DFT results

Formula; Symmetry; Case; Theory; Remark; Result
In2CuAsS2; I-4m2; -; the study of doping limits (r2SCAN, against HSE06's band edges); -; "n-type doping limit below the conduction-band bottom -0.59 eV; p-type doping limit above the valence-band top 0.33 eV; lower doping limit -0.59 eV"
La3HgN; C2/m; -; r²SCAN; -; "density 7.88 g/cm³; energy above competing phases -64 meV/atom; cohesive energy 4.35 eV/atom; states at Fermi level 0.44 per eV per atom"
Magnéli phase V6O11; -; -; r2SCAN+U; -; "shear modulus 97 GPa; Young's modulus 251 GPa"
Cu3Y2; Cmce; -; r²SCAN; -; "density 6.48 g/cm³; energy above competing phases 51 meV/atom; cohesive energy 4.18 eV/atom; states at Fermi level 0.72 per eV per atom"
P4O7S; P-1; -; r2SCAN+rVV10; -; "depth of the self-trapped hole's level 1.90 eV; hole self-trapping energy 0.636 eV"
IrMnY; Imma; (1 2 1) facet; r²SCAN; -; surface energy 1.74 J/m2
Pt3CaAs; P4/nmm; (0 0 1) facet; the study of adsorption in HSE06+D4 (starting from r2SCAN's structures); -; adsorption energy of S by HSE06+D4 -2.153 eV
Hf3Zn3O; Fd-3m; -; r²SCAN; -; net magnetic moment 0.00 μB/atom
chalcopyrite MgGeP2; -; (1 0 2) facet; r²SCAN; on (102), next to Ge and P; energy of H2's fragments side by side in r2SCAN -1.19 eV
Ni2Gd; Fd-3m; -; BEEF-vdW; -; "density 9.50 g/cm³; energy above competing phases -34 meV/atom; states at Fermi level 0.39 per eV per atom"
Zn3HgTe4; Pmn21; (0 1 0) facet; r²SCAN; -; surface energy 0.21 J/m2
Ge5Te6; R-3m; (0001) facet; r²SCAN; -; work function 4.93 eV
LuKSe2; R-3m; -; r²SCAN; -; net magnetic moment 0.00 μB/atom
Ni5Co5Fe2; Pmm2; -; r²SCAN; -; "shear modulus 93 GPa; Young's modulus 242 GPa"
Sn2Na2Se3; I213; -; r2SCAN+rVV10; -; "density 4.67 g/cm³; energy above competing phases 43 meV/atom; cohesive energy 3.26 eV/atom"
Li3La2B3O9; P21/c; H in an interstitial position; derived from HSE06, and from the study of a defect (r2SCAN, against HSE06's band edges); -; formation energy of H⁺ at hydrogen's donor level 2.00 eV